{"formula": "non-crystalline In–Ga–Zn oxide with [In]:[Ga]:[Zn] = 3:1:1", "case": "O atom (bonded to 3 In, 1 Ga and 1 Zn at 2.09 to 2.29 Å), melt-quench model no. 7, without defects", "xc": "HSE06 on r2SCAN geometries", "remark": "such values missed their lab check; a learned potential made the glass", "quadrupole coupling C_Q of ¹⁷O [MHz]": 1.45}
{"formula": "amorphous oxide of Ga and Zn in the atomic ratio 5:1", "case": "O atom (bonded to 3 Ga; to 4 Ga without the defect; 1.37 Å from the defect) at an O vacancy with one H 3.9 Å away (charge +1; as H on metal; the missing O was bonded to 3 Ga; the metals nearest to the vacant site are Ga at 1.8 Å, Ga at 2.1 Å, Ga at 2.4 Å, Ga at 2.9 Å and Ga at 3.2 Å)", "xc": "HSE06 on r2SCAN geometries", "remark": "such values missed their lab check; a learned potential made the glass", "quadrupole coupling C_Q of ¹⁷O [MHz]": 5.37}